Simulation summary

Crystal & Space group & Method & 5d-projected local density of states at the Fermi level per eV per lanthanum atom & 4f-projected local density of states at the Fermi level per eV per lanthanum atom & 4d-projected local density of states at the Fermi level per eV per rhodium atom & 3d-projected local density of states at the Fermi level per eV per zinc atom \\
\hline
ZnRhLa & C2/m & DFT-r2SCAN & 0.72 & 0.090 & 0.32 & 0.010 \\